r²SCAN+rVV10 run on rhombohedral VSe2 (space group R3m) finished: calculated band gap energy Eg of the free-standing monolayer = 0.64 eV